Calculated properties

When triclinic Mn7Ti(PO4)12 in P1 is calculated with r2SCAN+U, the shortest P–O bond length is 1.52 angstrom, the shortest Mn–O bond length is 1.84 angstrom and the shortest Ti–O bond length is 1.88 angstrom.

When orthorhombic Li(NH3)I in Cmc21 is calculated with r2SCAN+rVV10, the electron effective mass m* (in-plane) is 0.42 m0, the density of states effective mass for electrons is 0.39 m0, the effective density of states in the conduction band at 300 K is 6.1e+18 cm^-3, the energy distance from the lowest conduction band to the next is 0.80 eV, the hole effective mass is 2.5 m0 and the in-plane effective mass of holes is 1.8 m0.

We ran r2SCAN+rVV10 on orthorhombic Ag2SnTe3 in Fdd2 and found that its number of electrons in occupied 4d states per Ag atom is 9.9, its centroid of the occupied Ag 4d PDOS (EF = 0) is -4.20 eV, its number of electrons in occupied 5s states per Sn atom is 1.4, its centroid of the occupied Sn 5s PDOS (EF = 0) is -8.41 eV, its number of electrons in occupied 5p states per Sn atom is 2.2 and its number of electrons in occupied 5s states per Te atom is 1.8.

We ran r2SCAN meta-GGA on tetragonal Cu5Zn2Ge in I4/mmm and found that its incompressibility is 138 GPa.

When K2LiGeBr5 in Cmc21 is calculated with r2SCAN+rVV10, the number of electrons in occupied 3p states per K atom is 6.0, the potassium 3p band centre (filled states only, valence band top at zero) is -12.46 eV, the number of electrons in occupied 4s states per Ge atom is 2.0, the germanium 4s band centre (filled states only, valence band top at zero) is -6.06 eV, the number of electrons in occupied 4p states per Ge atom is 1.6 and the number of electrons in occupied 4p states per Br atom is 5.6.

When tetragonal UCoP2 in P4/nmm is calculated with r2SCAN meta-GGA, the maximum ρλ over the transport axes is 55.5 ×10⁻¹⁶ Ω m² and the transport spin polarization Pt is -63 %.

We ran r2SCAN+rVV10 shifted to the HSE06 gap on monoclinic Cs2YNpS4 in P2/m and found that its index of refraction at 589 nm for light polarized perpendicular to the ab-plane is 2.24, its refractive index nb at 589 nm is 2.59 and its refractive index at 589 nm for light polarized along a is 2.68.

We ran r2SCAN meta-GGA on monoclinic KNpO2(NO3)3 in C2/c and found that its elastic tensor component C44 is 3.6 GPa, its elastic tensor component C55 is 7.3 GPa, its elastic tensor component C66 is 3.8 GPa, its elastic tensor component C15 is -4.6 GPa, its elastic tensor component C25 is -1.2 GPa and its elastic tensor component C35 is 2.2 GPa.